Calculated properties

compound, space group, system, theory, result, measured
MnB2 (manganese diboride), "P6/mmm, No. 191", -, LDA, density of states within about 0.4 eV of the Fermi energy 0.318 states/eV per atom; maximum site-projected spin moment 1.998 μ_B, "ordered moment = 2.6 μB (for Mn, 77 K)"
CuGaS2 (copper gallium sulfide), "F-43m, No. 216", -, r²SCAN, density of states within about 0.4 eV of the Fermi energy 0.224 states/eV per atom; energy difference ΔE with respect to the P-4m2 ordered configuration 101.3 meV per atom, -
NiAsO2, "P1, No. 1", spin polarisation off, AM05, density of states within about 0.4 eV of the Fermi energy 0.524 states/eV per atom, -
V8CrMo3, "C2/m, No. 12", (100)-plane biaxial strain: +1.5%, HSE06, density of states within about 0.4 eV of the Fermi energy 0.862 states/eV per atom; energy relative to the unstrained structure 5.954 meV per atom; average of the two in-plane principal stresses (tension taken as positive) 4.758 GPa, -
TaGe, "Cmmm, No. 65", -, r²SCAN, density of states within about 0.4 eV of the Fermi energy 0.767 states/eV per atom, -
C26H12Br4GaS14, "P2_1/m, No. 11", (001)-plane biaxial strain: -1.6%, rVV10, density of states within about 0.4 eV of the Fermi energy 0.053 states/eV per atom; energy relative to the unstrained structure 0.544 meV per atom; average of the two in-plane principal stresses (tension taken as positive) -0.386 GPa, -
Hf4Nb3C6, R-3m, on the lattice of Al4Nb3C6, SOGGA11, density of states within about 0.4 eV of the Fermi energy 0.430 states/eV per atom, -
Pt2S2SeTe, P1, Cm order with 46% unlike pairs, HSE06, density of states within about 0.4 eV of the Fermi energy 0.174 states/eV per atom, -